Compound  Case  Theory  Remark  Result
bare cubic TaN(100), distorted  surface Ta atom (bonded to H and 5 N, and to Si of the adsorbate; 0.4 Å below the adsorbate-free surface's top heavy atom) beside reacted SiH3(NiPr2) (split into C6H16NSi (on N and Ta) and H (on Ta)), coverage 0.65 per nm²  RPBE ΔSCF on r2SCAN+rVV10 geometries  its lab check passed, but had no case like this; the thin slab distorts; the surface is metastable, as it has a lower form; the slab is probably too thin, so it may be 0.4 eV off; its calibration, in a metal, may not carry over; other products may be lower  core-level Ta 4f7/2 binding energy (from the Fermi level, calibrated to one measured line) 23.54 eV
bare TiN(100) surface  reaction Mo(cht)(CO)3 → C10H7MoO3* + H* (by C-H scission, with the H going to the surface's N; Mo(cht)(CO)3 = tricarbonyl(cycloheptatriene)molybdenum), 1.16 nm² supercell, gas pressure 10 Pa  transition-state theory on rev-vdW-DF2//r2SCAN+rVV10  this method missed its lab check on sticking probabilities; the adsorbed molecule has a nearly broken bond; the product can fall back, so it assumes a further step that takes 1 s; with estimated vibrations  log10 of the net rate per site in s⁻¹, ignoring competing reactions (150 °C) -17.9; log10 of the net rate per site in s⁻¹, ignoring competing reactions (250 °C) -14.4; log10 of the net rate per site in s⁻¹, ignoring competing reactions (350 °C) -12.7; log10 of the net rate per site in s⁻¹, ignoring competing reactions (450 °C) -12.9